- reaction Mo(CH2CHCH2)Cp(CO)2* → Mo(CH2CHCH2)Cp(CO)* + CO* on Mo(110) precovered with 4.6 H per nm², 1.75 nm² cell: optB88-vdW//rev-vdW-DF2 (remark: the same calculation in rev-vdW-DF2 missed its lab check on clean surfaces' barriers) energy of the activated complex relative to the reactant in the gas phase -4.43 eV, ΔEa,app (covered − clean), with gas-phase reference states 0.08 eV
- α-cristobalite SiO2(101) surface with a single-silanol density of 4.9 nm⁻², reaction O-H* + SiMe3Cl + MeNH2 → O-SiMe3* + MeNH2·HCl (first ligand exchange), 1.63 nm² cell: rev-vdW-DF2//r2SCAN+rVV10 (remark: r2SCAN+rVV10 missed its lab check on barriers) activation energy with respect to the adsorbed reactant 0.73 eV, transition state energy with respect to the isolated reactants -0.62 eV, reverse activation barrier measured from the adsorbed final state 1.51 eV, ΔE‡_overall, largest rise from any state to a subsequent one, desorption step included 1.34 eV
- isolated neutral Sn–Os atom pair, lowest electronic state found, spin-unrestricted: scalar-relativistic Hartree-Fock (remark: unlike r2SCAN's) net number of unpaired electrons at 1.5 Å 2
- amorphous 2:1:3 indium-gallium-zinc oxide, Zn atom (bonded to 4 O at 1.84 to 2.08 Å), defect-free, quenched sample 2: HSE06 on r2SCAN geometries (remark: such values missed their lab check; a learned potential made the glass) C_Q(⁶⁷Zn) -27.0 MHz
- a-InGaZnO4 (low density, 5.53 g/cc), O atom (bonded to 1 In and 2 Ga at 1.84 to 2.18 Å) (the higher in coupling of 2 such), defect-free, quenched sample 4: r2SCAN (remark: such values missed their lab check; a learned potential made the glass) ¹⁷O C_Q 5.74 MHz, EFG asymmetry parameter η 0.35
- reaction Mo(OH)* + H* → Mo* + H2O* on Mo/Si-terminated tetragonal MoSi2(110): harmonic transition-state theory on RPBE//rev-vdW-DF2 (remark: the saddle is only one stage's, and another may be higher; DFT didn't follow the whole path) log10 of the site-normalized forward rate constant in s⁻¹ at unit coverages, 200 °C -4.1, log10 of the site-normalized forward rate constant in s⁻¹ at unit coverages, 300 °C -1.2, log10 of the site-normalized forward rate constant in s⁻¹ at unit coverages, 400 °C 0.8, base-10 logarithm of the per-site reverse rate constant in s⁻¹ at 300 °C and unit coverages 9.7
- Al(CH3)3Cl* → Al(CH3)3* + Cl* on Al/Ni-terminated NiAl(110): r2SCAN+rVV10//rev-vdW-DF2 (remark: the same calculation in rev-vdW-DF2 missed its lab check; only an estimate, as no saddle converged) transition-state energy relative to the adsorbed reactant 0.27 eV
- clean Cu(111) single-crystal surface, ordered monolayer of the thiol C12H26S (R-SH → RS* + ½ H2, R = dodecyl), 5.21 molecules per nm², 2 per cell: rev-vdW-DF2 (remark: this kind of calculation missed its lab check; without the metal adatoms that real thiolates bind) z_max(molecules) − z_max(uncoated surface), excluding H atoms 14.9 angstrom
- Si0.5Ge0.5(100) 2×1 with a single F bonded to each dimer atom, etch step (*Ge)2(*SiF)GeF + F(g) → (*Ge)(*SiF)GeF2 + *Ge• (F• breaking the Ge-Ge back bond), 1.22 nm² cell: r2SCAN+rVV10 (remark: not checked against measurements; its electronic state is in doubt; one random arrangement of the alloy) reaction energy from the separated reactants to the product -3.14 eV
- F at an interstitial site in amorphous In-Ga-Zn oxide (In:Ga:Zn = 1:1:2 at. ratio), at a site where it rests at charge -1 as a fluoride ion, with F bonded to Zn at 2.01 Å, In at 2.16 Å, Fermi level at the conduction band minimum, against ½F2: HSE06 (remark: a learned potential made the glass; not checked against measurements; one site in one model) formation energy at charge -1 -3.53 eV
- Cl-covered Si(001)-2×1, reaction Si2H6(g) + Cl* → SiH3* + SiH3Cl(g) (exchange with a surface group; the two bonds swap partners) at a surface Si atom, 2.36 nm² cell: rev-vdW-DF2//r2SCAN+rVV10 (remark: not checked against measurements; includes a rearrangement after desorption) energy cost of desorbing the gaseous product from the surface -0.16 eV
- wurtzite AlN with Mg on 12.5% of the cation sites and Hf on 12.5% of the cation sites, with the dopants confined to every second basal plane, stress-free, Al36Mg6Hf6N48 cell: r2SCAN+rVV10 volume/cation 22.34 Å3, ratio of lattice constants c/a 1.584, mean u parameter 0.3845